Computed values

formula & space group & system & theory & remark & result \\
\hline
alpha-quartz SiO2 & P3221 & C on O's site next to Mg on Si's site, charge -1, spin 1/2, about C1 symmetry, nucleus: O with 2 Si at 1.59 to 1.63 Å, 2.87 Å from the atom with the most spin & HSE & - & isotropic ¹⁷O HFCC -19.1 MHz; ¹⁷O anisotropic hfi parameter (A∥ − a)/2 -2.55 MHz; ¹⁷O NQCC -5.47 MHz; η$_Q$ 0.09; spin density integrated over the atom's Voronoi cell 0.020 electrons; local s-channel spin population (PAW-sphere projection) 0.002 electrons \\
monoclinic HfO$_2$ & - & substitutional tin on the hafnium site, charge +1, spin 1/2, about C1 symmetry, nucleus: O with 1 Sn at 2.16 Å and 2 Hf at 2.17 to 2.24 Å, with the most spin & HSE & - & isotropic ¹⁷O HFCC -47.3 MHz; ¹⁷O anisotropic hfi parameter (A∥ − a)/2 -119 MHz; ¹⁷O NQCC -13.0 MHz; η$_Q$ 0.34; spin density integrated over the atom's Voronoi cell 0.793 electrons; local s-channel spin population (PAW-sphere projection) 0.012 electrons \\
α-Al2O3 & R-3c & C on Al's site next to interstitial O, charge 0, spin 1/2, about C1 symmetry, nucleus: O with 4 Al at 1.82 to 2.08 Å, 2.23 Å from the atom with the most spin & PBEsol on HSE06 geometries & this charge is never the stable one & isotropic ¹⁷O HFCC -20.4 MHz; ¹⁷O anisotropic hfi parameter (A∥ − a)/2 -11.0 MHz; ¹⁷O NQCC -1.88 MHz; spin density integrated over the atom's Voronoi cell 0.065 electrons \\
monoclinic O$_2$Zr & P2$_1$/c & interstitial carbon, charge +3, spin 1/2, about C1 symmetry, nucleus: O with 1 C at 1.39 Å and 3 Zr at 2.26 to 2.32 Å, 1.39 Å from the atom with the most spin & PBEsol on HSE06 geometries & this charge is never the stable one & isotropic ¹⁷O HFCC -19.4 MHz; ¹⁷O anisotropic hfi parameter (A∥ − a)/2 -12.5 MHz; ¹⁷O NQCC -7.03 MHz; spin density integrated over the atom's Voronoi cell 0.074 electrons \\